compound  space group  functional  result
Sr3LaNi8 intermetallic  R3m, rhombohedral  SevenNet-0 (machine-learned potential)  C44 17.93 GPa; highest phonon frequency at q = 0 for the cell used in the calculation 215.1 cm^-1; Poisson's ratio (Voigt–Reuss–Hill average) 0.385; polycrystalline P-wave velocity 4.043 km/s; polycrystalline shear wave velocity 1.747 km/s; Debye temperature from elastic wave velocities 229.5 K
strontium telluride  P63/mmc, hexagonal  SevenNet-l3i5 (machine-learned potential)  C44 17.26 GPa; Poisson's ratio (Voigt–Reuss–Hill average) 0.286; polycrystalline P-wave velocity 3.299 km/s; polycrystalline shear wave velocity 1.804 km/s; Debye temperature from elastic wave velocities 176.9 K